First-principles data

| compound | space group | case | method | remark | result |
|---|---|---|---|---|---|
| FeB-type HfSi | Pnma | electrons | r2SCAN + SOC | The undoped crystal's own electrons and holes change the coefficient by 10 μV/K or more up to 10²¹ per cm³ at 300 K, up to 10²¹ at 600 K and up to 10²¹ at 900 K, and the second set's often at heavier doping and lower temperature too. Those values hang on the overlap, and on giving electrons and holes the same relaxation time. HSE06 gives these bands no gap | thermoelectric power (TEP) at 900 K with doping of 1e+18 per cubic centimetre -30 uV/K; thermoelectric power (TEP) at 900 K with doping of 1e+19 per cubic centimetre -30 uV/K; thermoelectric power (TEP) at 900 K with doping of 1e+20 per cubic centimetre -32 uV/K; thermoelectric power (TEP) at 900 K with doping of 1e+21 per cubic centimetre -44 uV/K |
| monoclinic Zn(IO3)(OH) | Cc, #9 | - | r2SCAN and r2SCAN+rVV10 | signs depend on the cell's orientation | ionic Pockels coefficient r42 3.37 pm/V; ionic Pockels coefficient r31 -3.16 pm/V; ionic Pockels coefficient r23 2.22 pm/V; ionic Pockels coefficient r13 2.61 pm/V; ionic Pockels coefficient r33 1.43 pm/V; ionic Pockels coefficient r21 -2.14 pm/V |